Calculated properties

intermetallic Ti2NbZn (No. 216), (3 1 0) face by r2SCAN meta-GGA → surface energy 1.9 J/m²
Fe2NiB (iron nickel boride) (No. 62), (0 3 1) face by r2SCAN meta-GGA → surface energy 2.5 J/m²